W2Se3Te (P3m1) (+2% biaxial strain in the (0001) plane) was studied in optB88-vdW, where its hole conductivity effective mass (directional harmonic mean) equals 0.771 m0. Within DFT (r2SCAN), TaSbO5 (#6) is found to have a hole conductivity effective mass (directional harmonic mean) of 2.081 m0. NaLi2F3 (sodium lithium fluoride) (#10) (+1% biaxial strain parallel to (010), zero out-of-plane strain) was studied in DFT-PBEsol (remark: doubtful), where its hole conductivity effective mass (directional harmonic mean) equals 2.598 m0. Sn2SiGeO8 (#71) (+1% biaxial strain parallel to (001)) was studied in DFT (r2SCAN), where its hole conductivity effective mass (directional harmonic mean) equals 1.435 m0.